First-principles data

Within DFT-r2SCAN, an O atom (bonded to 1 In and 2 Ga; 2.04 Å from the defect) at interstitial H (charge +1; as a hydroxyl; nearest metals Ga at 2.4 Å, In at 2.6 Å, In at 2.7 Å, In at 3.0 Å and Ga at 3.1 Å) in amorphous In-Ga oxide (In:Ga = 1:2) (remark: not checked against measurements; a learned potential made the glass; without the cell's charged background, about 0.2 eV higher per unit of positive charge; with the core hole its sign may differ) is found to have an initial-state O 1s binding-energy shift (relative to its element's mean in the defect-free film) of 0.83 eV and an initial-state O 1s binding-energy shift (relative to the same atom without the defect) of 0.26 eV.
AlN (wurtzite), Zn content 8.33% and Ge content 8.33% of cation sites (stress-free, one quasi-random Al40Zn4Ge4N48 cell, lowest unconstrained path found for polarization reversal in 48 formula units) was studied in DFT-PBEsol (remark: not checked against measurements), where its switching barrier equals 90.2 meV per formula unit.
The reaction O-TaCl4* + H2O → O-TaCl3(OH)* + HCl (co-reactant's ligand exchange; following O-H* + TaCl5 → O-TaCl4* + HCl; the grafted Ta is bonded to two O of the surface) on hydroxylated monoclinic HfO<sub>2</sub>(001), with 7.6 bridging OH per nm² (1.06 nm² cell) was studied in RPBE//r2SCAN+rVV10 (remark: r2SCAN+rVV10 missed its lab check on barriers; a higher saddle may lie on the way; the barrier may be largely the molecule's release from another site), where its activation barrier (from the adsorbed state) equals 0.77 eV, its transition-state energy (relative to the separated reactants) equals 0.26 eV and its reverse barrier (from an intermediate) equals 0.32 eV.
Sn substitution for Al at the (112)[1-10] symmetric tilt GB in CuAl<sub>2</sub> (θ phase) (substituting on the most compressed Al site, one solute atom per 0.83 nm²) was studied in DFT-r2SCAN (remark: not checked against measurements), where its segregation energy from a substitutional site in bulk CuAl2 (negative if bound) equals 0.51 eV.